Computed values

Crystal  Symmetry  Case  Method  Result
Ca4MgAg3  P4/mmm  Au substituting for Ag (site 2 of 3), 1 in 12  MACE-MPA-0 (machine-learned potential)  substitution energy E_sub -0.88 eV
MnPdCu₄  F4̄3m, cubic  Mg on the Mn site, sublattice concentration 1/4  r2SCAN+rVV10  average DOS within approximately ±0.4 eV of the Fermi level 0.377 states/eV per atom; spin polarization around the Fermi energy -9.39 %; total spin magnetic moment of the cell 13.73 μ_B; maximum local spin moment 4.322 μ_B
Ru3RhAl4  I4/mmm  neutral Rh vacancy, 40-atom cell  r2SCAN  average DOS within approximately ±0.4 eV of the Fermi level 0.557 states/eV per atom
Mg₂RuGa₃  R3̄m, rhombohedral  -  HISS  average DOS within approximately ±0.4 eV of the Fermi level 0.305 states/eV per atom